Simulation summary

crystal  space group  method  result
NbWTe4  No. 8  r2SCAN+rVV10  nearest-neighbour W–Te distance 2.72 Å; nearest-neighbour Nb–Te distance 2.75 Å
perovskite GdNiO3  No. 62  r²SCAN  nearest-neighbour Ni–O distance 1.93 Å; nearest-neighbour Gd–O distance 2.29 Å